* a-InGaZnO$_{4}$ (cooling rate 3 K/ps), O atom (neighbours Zn at 1.97 Å (which has 4 O), Zn at 1.98 Å (4 O), In at 2.22 Å (6 O), In at 2.35 Å (5 O); 2.48 Å from the defect) at an O vacancy holding one H (charge +1; as H on metal; the missing O was bonded to 2 In and 1 Zn; nearest metals Zn at 2.1 Å, In at 2.1 Å, In at 2.1 Å, Ga at 3.0 Å and Zn at 3.5 Å): LAK ΔSCF on r²SCAN geometries (remark: not checked against measurements; a learned potential made the glass; without the cell's charged background, about 0.2 eV higher per unit of positive charge) ΔBE(O 1s) relative to the O mean in the defect-free film 0.00 eV